Computed values

Within r²SCAN, a (100)-oriented surface of orthorhombic La2Rh2CuGe3 (space group Amm2, no. 38) (LaRhGe2-terminated, with LaRhCuGe beneath and, on the other side, LaRhCuGe-terminated, with LaRhGe2 beneath) is found to have an average surface formation energy of 1.38 J/m^2 and an azimuthally averaged mean surface stress (tensile > 0) of 1.3 N/m.
The (001) surface of Sr2GdRuO6 (space group P21/c) (ending in O over 2 Sr and, on the other side, ending in 2 O over GdRu) was studied in r²SCAN, where its average surface formation energy equals 1.14 J/m^2, its offset of occupied surface levels above the VB edge equals 0.46 eV and its azimuthally averaged mean surface stress (tensile > 0) equals 0.7 N/m.